Calculated properties

Calculations on the etch step (*O)3SiF + HF(g) → (*O)2SiF2 + *OH (HF breaking the Si-O back bond, with a neighbouring group of the surface as the proton's relay) on α-SiO₂ (quartz) (101̄0) with 7.6 vicinal Si–OH per nm² (1.31 nm² cell) with transition-state theory on r2SCAN+rVV10 (remark: this method missed its lab check on barriers) yield a log10 of the reaction rate per free site in s⁻¹ from the gas phase at 1 Torr and 250 °C of -7.9, a log10 of the reaction rate per free site in s⁻¹ from the gas phase at 1 Torr and 600 °C of -4.0, a log₁₀[k(25 °C)/s⁻¹] for reaction from the adsorbed complex of -16.8, a log₁₀[k(250 °C)/s⁻¹] for reaction from the adsorbed complex of -4.4 and a log₁₀[k(600 °C)/s⁻¹] for reaction from the adsorbed complex of 2.1.